Crystal; Space group; Case; Theory; Longitudinal elastic modulus (AMSET input) [GPa]
PdO2; P-3m1; temperature: 300, bands: hse06, carriers: holes, doping: 20; strained cells' stresses (r²SCAN+rVV10); 157
Ag2SiTe3; Cc; temperature: 600, bands: hse06, carriers: electrons, doping: 19; strained cells' stresses (r²SCAN); 61